Simulation summary

Q: What does r2SCAN+U give for Ti2PuBa3O9 in P-3m1?
A: The E above hull is 16 meV atom⁻¹ and the density is 7.03 g/cc.

Task: estimate the r2SCAN+rVV10 result for BiEu4I5 in C2/m.
Answer: E above hull 8 meV atom⁻¹, atomization energy per atom 3.62 eV per atom, density 5.78 g/cc and heat of formation with spin-orbit effects included -1.658 eV per atom